Calculated properties

We ran r2SCAN+rVV10 on the reaction SiH2* → SiH* + H* (decomposition of an adsorbed fragment; the group's H moves to a surface Si atom that is two bonds from its site) bridging the two atoms of one dimer (Si and Si) on otherwise clean Si (001)-2×1 surface with +1.5% in-plane lattice strain (in-plane supercell area 2.44 nm²) and found that its zero-point correction to the activation barrier is -0.10 eV.
When the reaction O-WF5* + GeH4 → O-WHF4* + GeH3F (ligand swap with a co-reactant; following O-H* + WF6 → O-WF5* + HF; the grafted W is bonded to one O of the surface) on α-cristobalite SiO2(101) with 4.9 single silanols per nm² (1.63 nm² cell) is calculated with r2SCAN+rVV10, the zero-point correction to the activation barrier (from the adsorbed state) is 0.05 eV, the zero-point correction to the transition-state energy (relative to the separated reactants) is 0.09 eV, the zero-point correction to the adsorption energy before reaction is 0.04 eV and the zero-point correction to the reaction energy (from the separated reactants to the separated products) is 0.03 eV.
When the etch step F2(g) → F (on a further Si and a further Ge) + F (on its neighbour Ge), with the surface's Si-Ge parted (the first reaction of F2 near the Ge-Ge back bond of (*Ge)2(*SiF)GeF) on Si0.5Ge0.5(100)-(2×1), with one F on each dimer atom (1.22 nm² slab cell) is calculated with r2SCAN+rVV10 (remark: one random arrangement of the alloy), the zero-point correction to the activation barrier (from the adsorbed state) is -0.02 eV, the zero-point correction to the transition-state energy (relative to the separated reactants) is 0.00 eV, the zero-point correction to the adsorption energy before reaction is 0.02 eV and the zero-point correction to the reaction energy (from the separated reactants to the product) is 0.03 eV.